{"formula": "C", "case": "isolated sheet, -2% uniaxial strain in its plane, at right angles to a shortest lattice vector", "xc": "GGA-PBE", "remark": "doubtful", "E_vac − E_F [eV]": 4.18}
{"formula": "KCo2Zn9", "sg": "P6/mmm", "xc": "MACE-MPA-0 (machine-learned potential)", "volume per atom [Å3/atom]": 18.1}
{"formula": "Cu2 Ga1 O4 Sc1", "sg": "C2/m, monoclinic", "xc": "DFT-LDA", "remark": "doubtful: it includes the strain energy of another functional's geometry", "heat of formation [eV per atom]": -2.07}
{"formula": "As1 K3", "sg": "Fm3̄m, cubic", "case": "+2% biaxial strain in the (110) plane", "xc": "GLLB-SC", "computed electronic band gap [eV]": 2.62}